Computed values

| formula | space group | system | theory | remark | result |
|---|---|---|---|---|---|
| WMo8Pt3 | P2/m | neutral Mo vacancy (site 1 of 5), 24-atom cell | HSE03 | - | density of states within about 0.4 eV of the Fermi level 0.741 states/eV per atom |
| monoclinic K2TaNbO6 | Cm, monoclinic | neutral K-site vacancy (site 1 of 2), calculated in a cell of 30 atoms | HSE06 | doubtful | net spin moment of the cell 1 μB |
| tetragonal Pt6PdNi | P4/mmm, tetragonal | neutral Pd-on-Pt antisite defect (next to 4 Pd and 8 Pt), 32-atom simulation cell, with respect to the elemental phases | r²SCAN | doubtful: the cells may be in different spin or electronic states, so their differences needn't come from the stated change | formation energy -0.2 eV |
| trigonal Hf2TaS2Se4 | P3m1, trigonal | neutral Se-site vacancy (site 4 of 4), 36-atom simulation cell, with respect to the elemental phases | r2SCAN+rVV10+SOC | doubtful: it includes the strain energy of another functional's geometry | formation energy 2.3 eV |
| rhombohedral Hf8C5N3 | R-3m, rhombohedral | neutral Hf-site vacancy (next to 3 C and 3 N), calculated in a cell of 32 atoms | MS-B86bl | - | density of states within about 0.4 eV of the Fermi level 0.123 states/eV per atom |
| tetragonal In2Ga3As4Sb | I-4m2, tetragonal | - | r²SCAN | - | volume 26 Å³/atom |
| rhombohedral Hf3ZrCN2 | R3m, rhombohedral | - | TASK | - | density of states within about 0.2 eV of the Fermi level 0.478 states/eV per atom |
| trigonal SnPt3S4Se4 | P3m1, trigonal | neutral S-on-Pt antisite defect (site 2 of 3), calculated in a cell of 48 atoms | r2SCAN+D3(BJ) | - | mean outward shift of the defect site's first shell of neighbours 0.068 Å; largest shift of a host atom 0.085 Å |
| tetragonal CaMgY2(110) surface | P4/mmm, tetragonal | t_film = 10.6 Å | WC | - | calculated band gap 0.0 eV |
| Al5AsSe4 | Immm | - | HSE06 | - | density of states within about 0.4 eV of the Fermi level 0.292 states/eV per atom |
| tetragonal Ag6GaAl | P4/mmm, tetragonal | Cd incorporated on the Ag sublattice (next to 8 Ag and 4 Ga), 1/24 substitution | MS1 | - | density of states within about 0.4 eV of the Fermi level 0.295 states/eV per atom |
| Cu3Si | - | (0001)-oriented film, ~8 Å thick | rVV10 | doubtful: the k-mesh, or the interpolation on it, may be too coarse | work function 4.9 eV |